We ran DFT-r2SCAN on MgNi2As in Cmcm and found that its bare conduction-electron plasma energy E$_p$ is 4.36 eV, its lowest of the three principal unscreened plasma energies is 3.63 eV, its lowest plasmon energy is 17.80 eV, its negative of the ratio of the real to the imaginary part of the permittivity at 633 nm is 0.20, its solar absorptance of an opaque sample is 44 % and its daylight transmission at 10 nm thickness is 33 %. When CaAg9Bi2 in R-3m is calculated with DFT-r2SCAN, the bare conduction-electron plasma energy E$_p$ is 4.02 eV, the lowest plasmon energy is 8.68 eV, the negative of the ratio of the real to the imaginary part of the permittivity at 633 nm is 1.1, the solar absorptance of an opaque sample is 30 %, the daylight transmission at 10 nm thickness is 33 % and the spectral width of the indefinite-permittivity range is 0.00 eV. We ran DFT-r2SCAN on C$_2$CoGd in #38 and found that its bare conduction-electron plasma energy E$_p$ is 2.02 eV, its lowest of the three principal unscreened plasma energies is 1.85 eV, its lowest plasmon energy is 16.26 eV, its solar absorptance of an opaque sample is 56 %, its daylight transmission at 10 nm thickness is 33 % and its spectral width of the indefinite-permittivity range is 0.00 eV. We ran DFT-r2SCAN on AuBa$_8$IrPt$_2$ in #65 and found that its bare conduction-electron plasma energy E$_p$ is 1.71 eV, its lowest of the three principal unscreened plasma energies is 1.58 eV, its lowest plasmon energy is 6.91 eV, its negative of the ratio of the real to the imaginary part of the permittivity at 633 nm is 0.40, its solar absorptance of an opaque sample is 53 % and its daylight transmission at 10 nm thickness is 51 %. We ran DFT-r2SCAN on CoV in #221 and found that its bare conduction-electron plasma energy E$_p$ is 3.53 eV, its lowest plasmon energy is 16.42 eV, its solar absorptance of an opaque sample is 45 %, its daylight transmission at 10 nm thickness is 13 % and its ⟨ε$_2$^inter⟩ (800–2500 nm) is 24. We ran DFT-r2SCAN on Al$_2$Hf$_6$N in #225 and found that its bare conduction-electron plasma energy E$_p$ is 2.26 eV, its lowest plasmon energy is 14.85 eV, its negative of the ratio of the real to the imaginary part of the permittivity at 633 nm is 0.09, its solar absorptance of an opaque sample is 44 %, its daylight transmission at 10 nm thickness is 29 % and its ⟨ε$_2$^inter⟩ (800–2500 nm) is 43. When B$_4$Co$_2$Mo in #71 is calculated with DFT-r2SCAN, the bare conduction-electron plasma energy E$_p$ is 3.94 eV, the lowest of the three principal unscreened plasma energies is 3.33 eV, the solar absorptance of an opaque sample is 44 %, the daylight transmission at 10 nm thickness is 20 %, the spectral width of the indefinite-permittivity range is 0.00 eV and the ⟨ε$_2$^inter⟩ (800–2500 nm) is 34. We ran DFT-r2SCAN on Ga$_3$MgPt$_4$Y$_2$ in #115 and found that its bare conduction-electron plasma energy E$_p$ is 4.42 eV, its lowest of the three principal unscreened plasma energies is 3.91 eV, its lowest plasmon energy is 14.54 eV, its negative of the ratio of the real to the imaginary part of the permittivity at 633 nm is 0.57, its solar absorptance of an opaque sample is 38 % and its daylight transmission at 10 nm thickness is 40 %. When Ir$_2$NbTa in #123 is calculated with DFT-r2SCAN, the bare conduction-electron plasma energy E$_p$ is 7.38 eV, the lowest of the three principal unscreened plasma energies is 6.87 eV, the lowest plasmon energy is 13.56 eV, the solar absorptance of an opaque sample is 37 %, the daylight transmission at 10 nm thickness is 16 % and the spectral width of the indefinite-permittivity range is 0.00 eV. We ran DFT-r2SCAN on omega-hafnium metal and found that its bare conduction-electron plasma energy E$_p$ is 3.59 eV, its lowest of the three principal unscreened plasma energies is 3.47 eV, its lowest plasmon energy is 16.91 eV, its solar absorptance of an opaque sample is 43 %, its daylight transmission at 10 nm thickness is 22 % and its spectral width of the indefinite-permittivity range is 0.00 eV. We ran DFT-r2SCAN on MgTaTi$_2$ in #123 and found that its bare conduction-electron plasma energy E$_p$ is 3.08 eV, its lowest of the three principal unscreened plasma energies is 2.84 eV, its lowest plasmon energy is 14.21 eV, its negative of the ratio of the real to the imaginary part of the permittivity at 633 nm is 0.16, its solar absorptance of an opaque sample is 42 % and its daylight transmission at 10 nm thickness is 25 %. We ran DFT-r2SCAN on PdPt$_2$Rh in #166 and found that its bare conduction-electron plasma energy E$_p$ is 7.21 eV, its lowest of the three principal unscreened plasma energies is 6.23 eV, its negative of the ratio of the real to the imaginary part of the permittivity at 633 nm is 0.96, its solar absorptance of an opaque sample is 21 %, its daylight transmission at 10 nm thickness is 16 % and its spectral width of the indefinite-permittivity range is 0.00 eV. We ran DFT-r2SCAN on ScIr2Ga in P4/mmm and found that its bare conduction-electron plasma energy E$_p$ is 3.23 eV, its lowest of the three principal unscreened plasma energies is 2.83 eV, its lowest plasmon energy is 15.66 eV, its solar absorptance of an opaque sample is 45 %, its daylight transmission at 10 nm thickness is 22 % and its spectral width of the indefinite-permittivity range is 0.00 eV. When CoRhSb$_2$ in #164 is calculated with DFT-r2SCAN, the bare conduction-electron plasma energy E$_p$ is 4.74 eV, the lowest plasmon energy is 17.92 eV, the negative of the ratio of the real to the imaginary part of the permittivity at 633 nm is 0.20, the solar absorptance of an opaque sample is 43 %, the daylight transmission at 10 nm thickness is 35 % and the ⟨ε$_2$^inter⟩ (800–2500 nm) is 33. We ran DFT-r2SCAN on Fe$_2$HfP$_2$ in #139 and found that its bare conduction-electron plasma energy E$_p$ is 4.26 eV, its lowest of the three principal unscreened plasma energies is 3.79 eV, its lowest plasmon energy is 22.19 eV, its solar absorptance of an opaque sample is 48 %, its daylight transmission at 10 nm thickness is 31 % and its spectral width of the indefinite-permittivity range is 0.00 eV. We ran r²SCAN+rVV10 on CaF in P4/nmm and found that its bare conduction-electron plasma energy E$_p$ is 3.58 eV, its lowest of the three principal unscreened plasma energies is 0.59 eV, its lowest plasmon energy is 2.76 eV, its interband absorption edge is 4.51 eV, its width of the transparency window above the plasmon is 1.75 eV and its negative of the ratio of the real to the imaginary part of the permittivity at 633 nm is 0.04.